Formula	System	Method	new Si-Si bond length in the product [Å]	d(Cl-Si) of the new bond, product [Å]
bare Si(001)-(2×1) surface, biaxial strain −1.5%	reaction SiHCl3(g) → SiHCl2* + Cl* (dissociative adsorption; the two halves go to the two atoms of one dimer) at whichever two nearby dimer atoms give the lowest path (bare Si and bare Si), slab model with a 2.29 nm² lateral cell	r2SCAN+rVV10	2.33	2.08